| Formula | Case | lab value | Theory | Remark | Result |
|---|---|---|---|---|---|
| interface between Au (001) and NiSi (111) | - | - | r²SCAN+rVV10 | - | work of separation 2.54 J/m^2; work of adhesion (limited to the metal's work of cohesion) 2.54 J/m^2; wetting angle θ 35 degrees; equilibrium interface separation deq 1.64 Å |
| cubic HfO2 (111) on cubic Ge (111) | - | the interface of Ge with HfO2: valence band offset = 3 eV (Ge's edge is the higher, MOCVD film, internal photoemission), conduction band offset = 2.2 eV (HfO2's edge is the higher, film, oxide grown by MBE, internal photoemission) | r²SCAN+rVV10 with HSE06 band edges | - | ΔEv (HfO2 relative to Ge) -3.44 eV; ΔEc (HfO2 relative to Ge) 1.32 eV |
| cubic YNiBi (110) on cubic TiPtSn (110) | - | - | r²SCAN+rVV10 with HSE06 band edges | - | ΔEv (YNiBi relative to TiPtSn) 0.25 eV; ΔEc (YNiBi relative to TiPtSn) -0.74 eV |
| Si→Ge substitution at the Ti5Si3(0001)/Si(111) junction interface | sheet concentration of 1.95×10¹⁴ atoms/cm² | - | r2SCAN | another sort of site lies lower; an idealized interface; this method failed its lab check | n-type SBH modulation by the interfacial dopant, relative to the undoped contact -0.02 eV |
| hydrogen interstitial at the NiSi(212)/Si(001) interface | sheet concentration of 1.69×10¹⁴ atoms/cm² | - | HSE06 | a nearly equal site gives another shift; the contact is strongly strained; an idealized interface; the same calculation in r2SCAN failed its lab check | E(impurity at interface) − E(impurity in bulk Si) -1.62 eV; E(solute at interface) − E(solute in bulk NiSi) -0.78 eV; transfer energy from bulk Si to bulk NiSi -0.84 eV |
| β-Al0.5In0.5GaO3/β-Al0.25In0.25Ga1.5O3, pseudomorphic on β-Ga2O3(001) | - | - | a dielectric-dependent hybrid with spin–orbit coupling | - | ΔEc (β-Al0.25In0.25Ga1.5O3 relative to β-Al0.5In0.5GaO3) 0.029 eV; computed bandgap of β-Al0.5In0.5GaO3 4.815 eV; computed bandgap of β-Al0.25In0.25Ga1.5O3 5.036 eV |
| monolayer GeS/NbSe2 | - | - | r²SCAN+rVV10 with HSE06 band edges | this method failed a lab check: a barrier's change between two contacts, against spectra | electron barrier height 2.134 eV; hole barrier height 0.265 eV |
| a-Ge0.6Si0.4O2/GaN | - | - | r²SCAN with hybrid band edges | a learned potential made the glass | ΔEv (GaN relative to Ge0.6Si0.4O2) 2.893 eV |